Calculated properties

Ir₃CrY₂ (R3̄m) by r2SCAN -> rigidity modulus 70.4 GPa, elastic modulus (E) 186 GPa, lateral contraction ratio ν 0.32, volumetric mass density 12.6 g/cc, bulk modulus under hydrostatic loading 173 GPa, A_U 0.79
C₁₅H₁₇FN₂O₂ (P1̄) by r2SCAN -> band gap E_g neglecting spin-orbit coupling (r2SCAN) 3.30 eV